{"compound": "La3AgSnS7", "space_group": "#173", "system": "chlorine-for-sulfur substitution (ClS) (site 2 of 3), substituted fraction x = 1/14", "method": "v2-sregTM", "theoretical widest gap near the Fermi level [eV]": 1.073, "theoretical gap between filled and empty levels [eV]": 0.387}
{"compound": "HP2-silicon(IV) sulfide", "system": "gold-for-silicon substitution (AuSi) (site 3 of 3), substituted fraction x = 1/12", "method": "hybrid DFT (HSE06)", "theoretical widest gap near the Fermi level [eV]": 2.647, "theoretical gap between filled and empty levels [eV]": 0.804, "net spin moment of the cell [μB]": 1, "largest spin moment on one atom [μB]": 0.243}
{"compound": "Mg4Sn3Ge3O16", "space_group": "P3m1", "system": "neutral Mg vacancy (site 1 of 4), 26-atom cell, from the pure elements", "method": "r²SCAN+D3(BJ)-ATM", "formation energy [eV]": 9.90}
{"compound": "LaAuS2", "space_group": "Pmma", "system": "neutral S interstitial, 32-atom cell, from the pure elements", "method": "DFT (PBEsol)", "formation energy [eV]": 0.37}
{"compound": "NbSi4C5", "space_group": "#156", "system": "neutral carbon-site vacancy (VC) (site 5 of 5), 70-atom host supercell", "method": "DFT (r2SCAN)", "density of states within about 0.4 eV of the Fermi level [states/eV per atom]": 0.242}
{"compound": "SrCdCr2O8", "space_group": "#119", "method": "hybrid DFT (HSE06)", "volume [Å³/atom]": 14.3}
{"compound": "TaWS3Se", "system": "chlorine-for-sulfur substitution (ClS) (site 1 of 3) in a sheet, substituted fraction x = 1/18", "method": "r²SCAN+SOC", "remark": "doubtful", "work function [eV]": 5.55}
{"compound": "Sr2Pt3AgSn4", "space_group": "#115", "method": "SOGGA11", "density of states within about 0.4 eV of the Fermi level [states/eV per atom]": 0.447}
{"compound": "MgAgBi", "space_group": "P4/nmm", "system": "(001) surface, 13.7 Å film", "method": "EV93", "density of states within about 0.2 eV of the Fermi level [states/eV per atom]": 0.223}
{"compound": "LaAuGe(11-20)", "space_group": "#187", "system": "4.4-Å-thick slab", "method": "DFT (r2SCAN)", "surface energy [J/m2]": 1.20}
{"compound": "Au3InSbBi", "space_group": "#11", "method": "PET-OMAD-S (machine-learned potential)", "remark": "doubtful: it relaxed to a cell whose proportions differ from the given one's by over 8%", "bulk modulus [GPa]": 78}
{"compound": "double perovskite Pb2CoTeO6", "space_group": "#12", "system": "chromium-for-cobalt substitution (CrCo), substituted fraction x = 1/4", "method": "r²SCAN0", "theoretical gap between filled and empty levels [eV]": 0.000, "net spin moment of the cell [μB]": 13, "largest spin moment on one atom [μB]": 3.095}
{"compound": "Pt3Cu4(11-20)", "space_group": "#160", "system": "6.7-Å-thick slab", "method": "PET-OMat-S (machine-learned potential)", "surface energy [J/m2]": 1.84}
{"compound": "Zr3Ni2Si4(110)", "space_group": "#12", "system": "10.8-Å-thick slab", "method": "DFT (LDA)", "work function [eV]": 3.65}
{"compound": "InGa3P2As2", "space_group": "#115", "system": "nitrogen-for-phosphorus substitution (NP), substituted fraction x = 1/8", "method": "DD-r²SCANH", "theoretical widest gap near the Fermi level [eV]": 0.937, "theoretical gap between filled and empty levels [eV]": 0.937}
{"compound": "V11Co(001)", "space_group": "#71", "system": "6.1-Å-thick slab", "method": "hybrid DFT (HSE06)", "remark": "doubtful: it includes the strain energy of another functional's geometry", "surface energy [J/m2]": 3.09}
{"compound": "Ti4Ir2Co", "space_group": "R-3m", "method": "DFT (r2SCAN)", "theoretical band gap [eV]": 0.00}
{"compound": "Rb2RuCl5Br", "space_group": "#107", "method": "DFT (r2SCAN)", "remark": "doubtful: the run may have ended in a false, metastable or unconverged electronic or spin state", "theoretical band gap [eV]": 0.00}
{"compound": "Sc2O3 (scandium(III) oxide)", "space_group": "#167", "measured": "Sc2O3 (Ia-3): formation enthalpy = -1906.7 kJ/mol (298 K)", "method": "hybrid DFT (HSE06)", "formation energy [eV/atom]": -3.75}
{"compound": "MgIn4Ga4", "space_group": "I4/mmm", "system": "neutral H interstitial, 27-atom cell, from the pure elements", "method": "r²SCAN+SOC", "remark": "doubtful: it includes the strain energy of another functional's geometry", "formation energy [eV]": 1.24}
{"compound": "ordered In0.5Al0.5As", "space_group": "#156", "method": "evGW0@r²SCAN", "theoretical band gap [eV]": 1.53}
{"compound": "ordered CdS0.8Se0.2(11-20)", "space_group": "#166", "system": "7.7-Å-thick slab", "method": "hybrid DFT (HSE06)", "ionization potential [eV]": 5.66}
{"compound": "Ga7NP2As4", "space_group": "P1", "system": "neutral Ga vacancy (site 4 of 7), 28-atom cell", "method": "hybrid DFT (HSE06)", "remark": "doubtful: the cells may differ in a second way, such as a distortion that only some of them made, so their differences needn't come from the stated change", "theoretical widest gap near the Fermi level [eV]": 0.798}
{"compound": "Sr6AlGaO2", "space_group": "#225", "method": "DFT (r2SCAN)", "bulk modulus [GPa]": 43}